Compound & Space group & Functional & Electrons per atom (filled shells, Bi 6s) & Band centre from the valence band top (filled shells, Bi 6s) [eV] & Electrons per atom (filled shells, Bi 6p) & Band centre from the valence band top (filled shells, Bi 6p) [eV] & Electrons per atom (filled shells, N 2p) & Band centre from the valence band top (filled shells, N 2p) [eV] \\
\hline
Bi(NO₃)(SeO₃) & C2/c & r²SCAN+rVV10 & 1.9 & -7.99 & 1.3 & -4.12 & 1.8 & -7.90 \\